Ag3Cu3V2Te8 (space group R3m), temperature: 600, carriers: electrons, doping: 19 / DFT (r2SCAN) / longitudinal (P-wave) modulus fed into AMSET 43 GPa
2H-gallium antimonide, temperature: 900, bands: hse06, carriers: electrons, doping: 19 / strained cells' stresses (r2SCAN) / longitudinal (P-wave) modulus fed into AMSET 99 GPa
Rb2Na2Sn2Sb2BrCl (space group R3m), temperature: 600, bands: hse06, carriers: electrons, doping: 19 / strained cells' stresses (r2SCAN+rVV10) / longitudinal (P-wave) modulus fed into AMSET 42 GPa
SrCuP3 (strontium copper phosphide) (space group P2_12_12_1), temperature: 600, bands: hse06, carriers: holes, doping: 19 / strained cells' stresses (r2SCAN) / longitudinal (P-wave) modulus fed into AMSET 122 GPa
MgBe3Te4 (magnesium beryllium telluride) (space group Pmn2_1), temperature: 300, carriers: holes, doping: 19 / strained cells' stresses (r2SCAN+rVV10) / longitudinal (P-wave) modulus fed into AMSET 93 GPa
Ba4PdAs2 (barium palladium arsenide) (space group I-42d), temperature: 600, bands: hse06, carriers: electrons, doping: 19 / strained cells' stresses (r2SCAN+rVV10) / longitudinal (P-wave) modulus fed into AMSET 57 GPa
Tl4Ni3PdO14 (thallium nickel palladium oxide) (space group R-3m), temperature: 900, bands: hse06, carriers: electrons, doping: 19 / strained cells' stresses (r2SCAN+U) / longitudinal (P-wave) modulus fed into AMSET 330 GPa
stannite Cu2HgSiTe4 (space group I-42m) / strained cells' stresses (r2SCAN+rVV10) / longitudinal (P-wave) modulus fed into AMSET 89 GPa